Calculations on BiSbIn2O6 (space group R3) with DFT (r2SCAN) (remark: doubtful) yield a mixing enthalpy with respect to R3c BiInO3 and R3c SbInO3 of 14.89 meV per atom.